We ran hybrid DFT (HSE06) on NiRaO3 (P6_3/mmc, #194) and found that its theoretical E_gap is 0.80 eV.

When Zr2YSrN4 (R-3m, #166) is calculated with DFT (r2SCAN), the density is 6.23 g cm⁻³, the E_compound − E_competing phases is -12 meV atom⁻¹, the cohesive energy is 6.34 eV atom⁻¹ and the DOS at the Fermi level is 0.17 per eV per atom.

We ran DFT (r2SCAN) on a (110)-oriented Sr2AgHg2As3O12 surface (I4_1/acd, #142) (remark: perhaps lowered by a distortion) and found that its surface energy γ is 1.12 J/m².

When Sn6Cu6Pb3Sr9Sb2Se32 (R3, #146) (temperature: 300) is calculated with Boltzmann equation in PET-MAD, on a structure that the potential relaxed and DFT didn't, the coherence fraction κ_C/κ_L at 300 K (MLIP, BTE) is 67.83 %, the four-phonon scattering rate normalized to the total rate for heat-carrying phonons at 300 K (BTE with MLP force constants) is 12.1 %, the MLIP-BTE mean free path Λ_50 at 50% thermal conductivity accumulation at 300 K is 17.1 nm, the 300 K lattice thermal conductivity (LTC) along a from the Peierls–Boltzmann equation using a machine-learned potential is 0.33 W/(m K), the κ_L along b at 300 K (BTE, MLIP) is 0.33 W/(m K) and the MLIP-based BTE lattice thermal conductivity along c at 300 K is 0.34 W/(m K).

We ran DFT (r2SCAN) on Ru3ScY4 (P4/mmm, #123) and found that its bulk elastic modulus is 78 GPa.

We ran Boltzmann equation in PET-MAD, on a structure that the potential relaxed and DFT didn't on Ga4ZnON4 (I-4, #82) (temperature: 300) and found that its mean phonon thermal conductivity κ_ph at 300 K from the Peierls-Boltzmann equation with a learned interatomic potential is 48.37 W/(m K), its lattice thermal conductivity along the most conductive direction at 300 K from the Boltzmann transport equation with a machine-learned potential is 49.51 W/(m K), its smallest principal value of the MLIP-based BTE lattice thermal conductivity tensor at 300 K is 46.09 W/(m K), its ratio of largest to smallest principal lattice thermal conductivity at 300 K from the phonon Boltzmann equation with a machine-learnt potential is 1.07, its orientation-averaged phonon thermal conductivity at 300 K excluding phonon-isotope scattering (BTE with MLIP force constants) is 49.95 W/(m K) and its average phonon linewidth-to-frequency ratio at 300 K from the Boltzmann transport equation with a machine-learned interatomic potential is 0.79 %.

Experimentally, IrO2 (P42/mnm) has a formation enthalpy of -57.7 kcal/mol, or -0.834 eV/atom (TiO2 type, 298 K). We ran DFT (r2SCAN) on IrO2 (P42/mnm) and found that its formation energy per atom is -0.96 eV atom⁻¹.

When BeZnTe2 (I-42d, #122) is calculated with r²SCAN+rVV10, the shear modulus is 33 GPa and the modulus of elasticity is 83 GPa.

We ran r²SCAN+D4 on As2TeSe2 (R-3m, #166) and found that its magnetic moment per atom is 0.00 μB/atom.

We ran hybrid DFT (HSE06) on Sr2BaGe3O9 (P-1, #2) and found that its theoretical direct band gap is 5.10 eV.

When BaTlPO4 (Pnma, #62) (temperature: 300) is calculated with Boltzmann equation in PET-MAD, on a structure that the potential relaxed and DFT didn't, the mean phonon thermal conductivity κ_ph at 300 K from the Peierls-Boltzmann equation with a learned interatomic potential is 0.75 W/(m K), the lattice thermal conductivity along the most conductive direction at 300 K from the Boltzmann transport equation with a machine-learned potential is 0.92 W/(m K), the smallest principal value of the MLIP-based BTE lattice thermal conductivity tensor at 300 K is 0.57 W/(m K), the ratio of largest to smallest principal lattice thermal conductivity at 300 K from the phonon Boltzmann equation with a machine-learnt potential is 1.59, the orientation-averaged phonon thermal conductivity at 300 K excluding phonon-isotope scattering (BTE with MLIP force constants) is 0.75 W/(m K) and the average phonon linewidth-to-frequency ratio at 300 K from the Boltzmann transport equation with a machine-learned interatomic potential is 5.60 %.

When CuAlSi2P4 (Pc) is calculated with hybrid DFT (HSE06), the theoretical E_gap is 1.86 eV.

We ran DFT (r2SCAN) on ordered Sr0.5Ca0.5O (P4/mmm, #123) and found that its density is 4.26 g cm⁻³, its E_compound − E_competing phases is 55 meV atom⁻¹ and its cohesive energy is 5.43 eV atom⁻¹.

When Sn2GeTe3 (Pnma, #62) is calculated with DFT (r2SCAN), the bulk elastic modulus is 19 GPa.

We ran DFT (r2SCAN) on a (011)-oriented AlHf2Si2 surface (Immm, #71) and found that its E_vac − E_F is 4.17 eV.

When Mn3TiB4 (Pm, #6) is calculated with DFT (r2SCAN), the formation energy per atom is -0.52 eV atom⁻¹.